Simulation summary

crystal  space group  case  method  result
AgTi6S12  P-31m  -  r²SCAN+rVV10  net spin moment 0.00 μ_B/atom
CuHg2AlSe4  I-4  -  DFT (r2SCAN)  bulk modulus K 59 GPa
gasparite-(La) (lanthanum arsenate)  -  -  hybrid DFT (HSE06)  calculated smallest direct band-gap energy Eg,dir 6.51 eV
Ag₃In₂  P3̄m1  (112̄0) facet  DFT (r2SCAN)  work function 4.25 eV